When Ta₅Nb₃N₈ [Amm2, no. 38] is calculated with DFT-PBEsol, the density of states within about 0.4 eV of the Fermi level is 0.186 states/eV per atom, the highest zone-centre vibration of the computed cell is 669.7 cm⁻¹ and the energy of mixing from NbN and TaN in the P63/mmc structure is -3.965 meV/atom.
We ran r²SCAN+SOC on Al substituting for Si (site 1 of 2) in CaLaAgSi3 [Fmmm] (1 in 12) and found that its density of states within about 0.4 eV of the Fermi level is 0.339 states/eV per atom.
We ran PET-MAD-S 1.6 (machine-learned potential) on Pb₂CdSeTe₂ [P3m1, no. 156] (remark: without LO-TO splitting) and found that its top optical phonon is 133 cm-1.
We ran DFT-PBEsol on a (001) slab of In₄Bi [C2/m, no. 12] (film 5.5 angstroms in thickness) and found that its mean distance to the nearest neighbour is 3.107 Å, its distance between the film's outermost nuclei is 3.846 Å and its shortest distance between two atoms is 3.065 Å.
When a (010) slab of Ni₃AgSn₂Sb [Cm, no. 8] (film 10.3 angstroms in thickness) is calculated with hybrid DFT (HSE06), the density of states within about 0.2 eV of the Fermi level is 0.397 states/eV per atom.
We ran HSE06+D3 on a nanosheet of Hf₄ZrS₈Te₂ [C2/m, no. 12] (number of layers: 1) and found that its electron affinity is 4.8 eV.
We ran DFT (LDA) on a (010) slab of cobaltite (cobalt arsenide sulfide) (film 5.5 angstroms in thickness) and found that its ionization energy is 4.9 eV.
We ran PET-OMat-S (machine-learned potential) on Au₆CuIn₂ [P4₂/mnm, no. 136] and found that its volume is 18 Å³/atom.
We ran DFT (r2SCAN) on a (110) slab of Fe₅Co₃Pd₂ [P4/mmm, no. 123] (film 7.7 angstroms in thickness) and found that its surface energy is 2.2 J/m2.
When Mn₄Rh₈Al₃Si [Pm3̄m, no. 221] is calculated with SevenNet-0 (machine-learned potential), the transverse speed of sound in a polycrystal is 2.182 km/s and the elastic Debye temperature is 307.4 K.
When Cu₄Ge [P4/nbm, no. 125] is calculated with DFT (r2SCAN), the energy of formation is 0.2 eV/atom.
We ran BEEF-vdW on Si substituting for Ga in Fe3Ga [Pm-3n] (1 in 8) and found that its density of states within about 0.4 eV of the Fermi level is 0.680 states/eV per atom, its spin polarisation near the Fermi level is -15.83 %, its net spin moment of the cell is 51.24 μB and its largest spin moment on one atom is 2.230 μB.
We ran DFT-PBEsol on Ti8In [I4/mmm] and found that its energy of formation is -0.1 eV/atom.
We ran hybrid DFT (HSE06) on L12 CoPt₃ and found that its density of states within about 0.4 eV of the Fermi level is 0.521 states/eV per atom, its spin polarisation near the Fermi level is 0.90 % and its largest spin moment on one atom is 2.458 μB. In experiments on it, the ordered moment is 1.64 μB (Cu3Au type, for Co, atomically ordered).
When YRh₄B₄ [P4₂/nmc, no. 137] is calculated with DFT-PBEsol, the density of states within about 0.4 eV of the Fermi level is 0.415 states/eV per atom.
When a neutral Al vacancy (next to 4 Al and 8 Mn) in Mn2AgAl3 [P4/mmm] (24-atom cell) is calculated with r²SCAN+rVV10, the density of states within about 0.4 eV of the Fermi level is 0.424 states/eV per atom, the spin polarisation near the Fermi level is -21.00 %, the net spin moment of the cell is 22.92 μB and the largest spin moment on one atom is 3.081 μB.